Simulation summary

According to r2SCAN+rVV10, a single Pt atom adsorbed on the bare (-111) surface of monoclinic HfO2 (remark: this method missed its lab check on metal adatoms; the adatom is metastable, as it's lower once it enters or rearranges the surface) has an adatom adsorption energy E_ads (gas-phase atom as zero, negative if bound) of -3.188 eV.